stack of Si3N4 on GaN(1-100), interface #2 by TASK (remark: one small model of the interface; the same calculation in HSE06 missed its lab check) -> valence band offset, E_VBM(GaN) − E_VBM(a-Si₃N₄) -1.08 eV, CB offset for electrons in GaN at the barrier of amorphous Si₃N₄, E_C(a-Si₃N₄) − E_C(GaN) 2.49 eV
gas-phase dissociation SiF3(dmae) → SiF2(dmae) + F, dmae: 2-dimethylaminoethoxo by r²SCAN-D4//ωB97X-D3(BJ) (remark: not checked against measurements) -> BDE(0 K) 6.66 eV
C (space group Fd-3m), Cl on C's site, charge 0, spin 3/2, about C2v symmetry, nucleus: C with 4 C at 1.54 to 1.56 Å, 2.55 Å from the atom with the most spin, mean of 4 alike by DFT-HSE06 (remark: the ground state is unsure) -> smallest-magnitude principal component of the carbon-13 HFC tensor 8.23 MHz, ¹³C hyperfine principal value A_2 (intermediate in magnitude) 8.56 MHz, ¹³C hyperfine tensor eigenvalue with the largest absolute value 9.83 MHz, core contribution to A_iso(¹³C) -0.30 MHz
oxygen vacancy (V_O) in amorphous indium gallium zinc oxide with In:Ga:Zn = 3:1:1, 168-atom cell, configuration 6 by DFT-r2SCAN (remark: a learned potential made the glass; not checked against measurements) -> E_mean over all locally relaxed O sites − E_min (lowest found), charge state +2 1.67 eV, standard deviation of the site-resolved energy over all O sites for q = +2, each only locally relaxed 0.73 eV
aqueous Si-N bond scission in Si(NH₂)₂F-NHSiH₃ (a cluster representing silicon nitride) by H₃PO₄ in the presence of H₃O⁺, explicit solvation by 3 extra waters, 1 molar etchant in preassociated form, associative channel by ωB97M-V/SMD//B3LYP-D4 (remark: this method missed its lab check; in ωB97M-V/SMD it lies below a neighboring minimum, so is no barrier from that side) -> Gibbs free energy of the first transition state (Si-O bond formation) relative to the separated reactants at 25 °C -16.8 kJ mol⁻¹, ΔG (separated reactants → TS5, H transfer, T = 25 °C) -124.2 kJ mol⁻¹
isolated neutral I–Lu diatomic system, energetically most favorable electronic state identified by scalar-relativistic r²SCAN -> energy gap between the two lowest electronic configurations found at 1.5 Å 0.60 eV, energy gap between the two lowest electronic configurations found at 1.6 Å 0.18 eV, energy gap between the two lowest electronic configurations found at 1.8 Å 0.52 eV, energy gap between the two lowest electronic configurations found at 2 Å 0.78 eV, energy gap between the two lowest electronic configurations found at 2.2 Å 0.87 eV, energy gap between the two lowest electronic configurations found at 2.4 Å 0.90 eV
amorphous InGaZnO₄ with a low mass density of 4.75 g cm⁻³, O atom (bonded to 1 In, 1 Ga and 1 Zn; 3.30 Å from the defect) at an O vacancy holding one H (charge -1; as H on metal; the missing O was bonded to 3 In; nearest metals In at 2.0 Å, In at 2.2 Å, In at 2.3 Å, Ga at 3.2 Å and Zn at 3.6 Å) by DFT-r2SCAN (remark: such values missed their lab check; a learned potential made the glass; it may ionize in a larger cell; metals trap two of the electrons, and in HSE06 such forms are almost never as stable as charge +1) -> ¹⁷O quadrupolar coupling constant C_Q 3.94 MHz, η (EFG) 0.73
gaseous WH2Cl⁺, triplet, cation of: chlorodihydridotungsten by ωB97X-D3(BJ) -> Hirshfeld charge q(W) 0.90 e, Hirshfeld atomic charge of each H -0.02 e, Hirshfeld charge q(Cl) 0.14 e, Hirshfeld atomic spin population of tungsten 1.93, Hirshfeld spin on each H 0.01, Hirshfeld atomic spin population of chlorine 0.05